Compound, Space group, Case, Functional, Remark, Result, experiment
Ti4MoN4, I4/m, -, "PBEsol+DMFT at 600 K, paramagnetic", -, DMFT instantaneous local magnetic moment 1.703 μ_B; long-lived local magnetic moment (DMFT) 0.10 μ_B; energy gap from paramagnetic DMFT 0.0 eV, -
chalcopyrite CuAlS2, -, -, r²SCAN, -, bulk modulus K 88 GPa, bulk modulus = 94 GPa (chalcopyrite)
černýite (Cu2CdSnS4), -, "temperature: 300, doping: 20", r²SCAN, -, "complexity factor Nv*K* at an electron doping level of 10²⁰ cm⁻³ and T = 300 K 0.5; ratio of the maximum n-type power factor along the best axis to the worst-axis power factor at the same carrier concentration and 300 K 1.3; complexity factor (p-type, 10²⁰ carriers/cm³, 300 K) 3.2; peak σS² along the most favourable axis relative to σS² along the least favourable axis at equal p-type doping (300 K) 1.2", -
orthorhombic MnFeP2, "Pmc21, orthorhombic", -, r²SCAN, -, exothermicity of reaction with solid S 1.54 eV per S atom; first-step mass gain due to S uptake 18.6 %, -
orthorhombic Hf3SiC, "Cmcm, orthorhombic", (010) facet, r²SCAN, -, surface energy σ 2.25 J/m2, -
orthorhombic Ti3ZnN, "Cmcm, orthorhombic", compare: mixture, PBEsol against the same mixture relaxed again, -, formation energy with respect to competing phases (PBEsol) -32 meV atom⁻¹, -
orthorhombic Sc3Ni3Ga, "Cmcm, orthorhombic", "(113) facet, no spin", r²SCAN, -, electron work function 4.05 eV, -
Sc3Ir2, I4/mcm, -, r²SCAN, -, E_f -0.92 eV per atom, -
tetragonal Fe8Co, "I4/mmm, tetragonal", (101) facet, r²SCAN, -, electron work function 3.99 eV, -
monoclinic Y2MgZrO6, "P21/c, monoclinic", -, r²SCAN, -, G 79 GPa; modulus of elasticity 204 GPa, -
triclinic Ca3Al3N5, "P-1, triclinic", -, diffusion Monte Carlo on cohesion (with LDA's fixed nodes), -, DMC atomization energy per atom 5.06 eV per atom, -
cubic CaTh3As4, "Pm-3m, cubic", -, r²SCAN, -, magnetic moment per atom 0.00 μB per atom, -
monoclinic Li4Ni3Co(PO4)4, "Pm, monoclinic", -, r²SCAN+U, -, theoretical minimum direct band gap 3.51 eV, -
monoclinic Na4Sr2SiP4, "Cc, monoclinic", (20-1) facet, r²SCAN, -, surface energy σ 0.58 J/m2, -
MgOsO4, Cmmm, (130) surface, r²SCAN, may be polar, surface energy σ 1.14 J/m2, -
tetragonal Mn2Pd3, "I4/mmm, tetragonal", -, r²SCAN, -, E_f -0.48 eV per atom, -